Calculated properties

[r2SCAN + T-matrix and Boltzmann transport] B1 MgO, Be(Mg) center, neutral, Be relaxed off-center (remark: this method missed its lab check): lattice thermal conductivity at 300 K (1e17 defects/cm³) = 53.8 W/(m K), lattice thermal conductivity at 300 K (1e18 defects/cm³) = 53.6 W/(m K), lattice thermal conductivity at 300 K (1e19 defects/cm³) = 52.3 W/(m K), lattice thermal conductivity at 300 K (1e20 defects/cm³) = 43.7 W/(m K), lattice thermal conductivity at 300 K (1e21 defects/cm³) = 25.0 W/(m K)